Computed values

Crystal & Case & Method & Remark & Transition-state energy (relative to the separated reactants) [eV] & Activation barrier (from the adsorbed state) [eV] & Shift of the transition-state energy by the inhibitor (inhibited less uninhibited surface, each at its best site) [eV] \\
\hline
amorphous SiO2 with 4.1 OH per nm² & reaction Ru(C6H6)(chd) → Ru(C6H6)* + chd (Ru(C6H6)(chd) = (benzene)(1,3-cyclohexadiene)ruthenium) at a full inhibitor layer of acetic acid (bound by AcOH + OH* → C2H3O2* + H2O; 3.4 per nm²), less one molecule per cell,, 1.45 nm² cell & rev-vdW-DF2//r²SCAN+rVV10 & not checked against measurements; from a constrained structure, not a true saddle; one patch of a glass that a learned potential made; the constraint may raise the top; the slab has a lower form; the true top may be higher & 2.54 & 3.22 & 1.82 \\